First-principles data

Zn$_{2}$SnPbAs$_{2}$Sb$_{2}$ [P1, No. 1] by r²SCAN -> N(E) within ~0.4 eV of E$_{F}$ 0.141 states/eV per atom, ΔE relative to the C2 configuration 15.17 meV per atom
Co-Ir-Fe compound CoIr$_{4}$Fe$_{3}$ [I4/mmm, No. 139] by GGA-PBEsol (remark: doubtful) -> N(E) within ~0.4 eV of E$_{F}$ 1.289 states/eV per atom, spin polarization ratio near the Fermi energy 1.38 %
Sn [Cmcm, No. 63], +3% biaxial strain in the (001) plane by GGA-PBEsol -> N(E) within ~0.4 eV of E$_{F}$ 0.161 states/eV per atom, E(ε) − E(0) 15.60 meV per atom, average in-plane stress (tensile positive) 2.099 GPa
NbPt3S3Se5 [P3m1] by r²SCAN -> N(E) within ~0.4 eV of E$_{F}$ 0.293 states/eV per atom
Ta-Pd-Cu compound TaPd$_{2}$Cu [Fmmm, No. 69], on the lattice of VPd2Cu by r²SCAN -> N(E) within ~0.4 eV of E$_{F}$ 0.513 states/eV per atom
Sc2MnCdC [P4/mmm] by GAM -> N(E) within ~0.4 eV of E$_{F}$ 0.589 states/eV per atom, largest atomic spin magnetic moment 3.466 μB
Nb3MoSe2Te6 [P3m1], -1.5% uniaxial strain along [1-100] by DFT-LDA -> N(E) within ~0.4 eV of E$_{F}$ 0.682 states/eV per atom
Sc$_{2}$Ni$_{2}$Ge$_{3}$ (scandium nickel germanide) [Cmcm, No. 63] by HSEsol -> N(E) within ~0.4 eV of E$_{F}$ 0.333 states/eV per atom
Au$_{2}$InO$_{4}$ (gold indium oxide) [I4$_{1}$/a, No. 88], on the lattice of Cu2InO4 by r²SCAN (remark: doubtful: the average over energy may be far from the value at the Fermi level itself, and can even change the other way) -> N(E) within ~0.4 eV of E$_{F}$ 0.408 states/eV per atom
AuBi2F8 [C2/m] by MS-B86bl -> N(E) within ~0.4 eV of E$_{F}$ 0.079 states/eV per atom
Ta-Nb compound Ta$_{4}$Nb$_{7}$ [P$\bar{1}$, No. 2] by SG4 -> N(E) within ~0.4 eV of E$_{F}$ 1.419 states/eV per atom
TaSi$_{2}$ (tantalum silicide) [Pnma, No. 62], on the lattice of MoSi2 by HSE -> N(E) within ~0.4 eV of E$_{F}$ 0.309 states/eV per atom
ordered Ta$_{0.5}$Nb$_{0.5}$Ir$_{5}$ [C2/m, No. 12] by GGA-PBEsol -> N(E) within ~0.4 eV of E$_{F}$ 0.676 states/eV per atom, Hill-averaged shear modulus G$_{H}$ 219.3 GPa, Hill-averaged Young's modulus 546.0 GPa, Poisson's ratio (Voigt–Reuss–Hill average) 0.245, isotropic aggregate V$_{P}$ 5.559 km s⁻¹, transverse acoustic velocity v$_{T}$ in polycrystalline form 3.232 km s⁻¹
Mn-Ni compound MnNi$_{10}$ [C2/m, No. 12] by GGA-PBEsol -> N(E) within ~0.4 eV of E$_{F}$ 1.438 states/eV per atom, spin polarization ratio near the Fermi energy -39.16 %, largest atomic spin magnetic moment 3.029 μB
rutile VO$_{2}$ [P4$_{2}$/mnm, No. 136] by GGA-PBEsol -> N(E) within ~0.4 eV of E$_{F}$ 0.544 states/eV per atom, spin polarization ratio near the Fermi energy 68.80 %, highest Γ-point phonon frequency of the simulation cell 696.4 cm^-1, largest atomic spin magnetic moment 0.861 μB
Ti-Re-Al compound Ti$_{3}$Re$_{8}$Al [P3m1, No. 156], +3% biaxial strain in the (0001) plane by rSCAN (remark: doubtful: the average over energy may be far from the value at the Fermi level itself, and can even change the other way) -> N(E) within ~0.4 eV of E$_{F}$ 0.792 states/eV per atom
PrAg7O12 [Im-3], +1.5% axial strain in the [110] direction by MS-PBEl -> N(E) within ~0.4 eV of E$_{F}$ 0.303 states/eV per atom
NbPt$_{3}$Se$_{6}$Te$_{2}$ [P3m1, No. 156] by SOGGA -> N(E) within ~0.4 eV of E$_{F}$ 0.461 states/eV per atom
Fe8Rh3Mn2Ni3 [Amm2] by GGA-PBEsol (remark: doubtful) -> N(E) within ~0.4 eV of E$_{F}$ 1.165 states/eV per atom, spin polarization ratio near the Fermi energy -1.04 %, largest atomic spin magnetic moment 2.509 μB
NbRu5CoAl5 [I-4m2], at 12 GPa by rev-vdW-DF2 -> N(E) within ~0.4 eV of E$_{F}$ 0.538 states/eV per atom
HfWN$_{2}$ (hafnium tungsten nitride) [P$\bar{6}$, No. 174], -1.6% biaxial strain in the (10-10) plane by LAK -> N(E) within ~0.4 eV of E$_{F}$ 0.141 states/eV per atom
La-Ni-Sn compound La$_{3}$Ni$_{2}$Sn$_{7}$ [Cmmm, No. 65], -2.4% uniaxial strain along [010], other dimensions held by GGA-PBEsol -> N(E) within ~0.4 eV of E$_{F}$ 0.412 states/eV per atom, axial stress under uniaxial loading (tensile positive) -3.792 GPa
Ru4FeAl3 [P4/mmm], -0.75% uniaxial strain along [001] by MS-PBEl -> N(E) within ~0.4 eV of E$_{F}$ 0.568 states/eV per atom, largest atomic spin magnetic moment 2.333 μB
La4In5Se13 [Pbam], on the lattice of La4In5S13 by v2-sregTM -> N(E) within ~0.4 eV of E$_{F}$ 0.157 states/eV per atom
Sc-Al compound Sc$_{3}$Al [Pm$\bar{3}$m, No. 221] by HSE -> N(E) within ~0.4 eV of E$_{F}$ 0.959 states/eV per atom
Fe-Pt-Pd compound FePt$_{3}$Pd$_{8}$ [P2/m, No. 10] by r²SCAN -> N(E) within ~0.4 eV of E$_{F}$ 1.065 states/eV per atom, spin polarization ratio near the Fermi energy -23.28 %, largest atomic spin magnetic moment 3.517 μB
Ni$_{6}$InGaN (nickel indium gallium nitride) [I$\bar{4}$m2, No. 119] by LAK -> N(E) within ~0.4 eV of E$_{F}$ 0.573 states/eV per atom
TaMoRu2Ni2Si6 [Cm], +3% uniaxial strain along [001] by GGA-PBEsol -> N(E) within ~0.4 eV of E$_{F}$ 0.397 states/eV per atom, E(ε) − E(0) 3.527 meV per atom, axial stress under uniaxial loading (tensile positive) 2.775 GPa
Ir-Co-Ru compound Ir$_{12}$Co$_{2}$Ru [I4/m, No. 87] by DFT-LDA -> N(E) within ~0.4 eV of E$_{F}$ 1.107 states/eV per atom, spin polarization ratio near the Fermi energy -2.30 %, largest atomic spin magnetic moment 0.960 μB
V$_{3}$MoC$_{4}$ (vanadium molybdenum carbide) [P4/mmm, No. 123] by revTPSS -> N(E) within ~0.4 eV of E$_{F}$ 0.564 states/eV per atom
Ta-Nb-Ni-Al compound TaNb$_{2}$Ni$_{2}$Al$_{7}$ [Cm, No. 8], +2% biaxial strain in the (100) plane by optB88-vdW -> N(E) within ~0.4 eV of E$_{F}$ 0.637 states/eV per atom
LaTeO [Cmce, No. 64] by GGA-PBEsol -> N(E) within ~0.4 eV of E$_{F}$ 0.220 states/eV per atom